Simulation summary

With r²SCAN, we obtain for AlAu<sub>2</sub>O<sub>2</sub> (01-12) (P-3m1, #164) a surface energy σ of 1.15 J m⁻².
With r2SCAN+rVV10, we obtain for sulvanite-type Cu3TaSe4 (P-43m) a volume per atom of 22.1 A^3/atom.
Calculations on GeMo<sub>31</sub>O<sub>47</sub>N (P1, #1) with r2SCAN+U yield a ΔE<sub>f</sub> of -1.87 eV per atom.
Calculations on β-mercury(II) chromate with r²SCAN yield a G of 7 GPa and an elastic modulus of 21 GPa.